## amorphous InGaZnO4 (cooled at 270 K/ps), In atom (bonded to 5 O and 1 H; to 6 O without the defect; 2.02 Å from the defect) at an O vacancy holding one H (charge -1; as H on metal; the missing O was bonded to 2 In and 1 Ga; nearest metals Zn at 1.5 Å, In at 1.9 Å, Zn at 2.1 Å, Zn at 2.6 Å and Ga at 3.0 Å)
LAK on r2SCAN geometries results
remark: such values missed their lab check, which had only other elements; a learned potential made the glass; metals trap two of the electrons, and in HSE06 such forms are almost never as stable as charge +1; includes a lasting rearrangement of the glass
quadrupole coupling C_Q of ¹¹⁵In: 189 MHz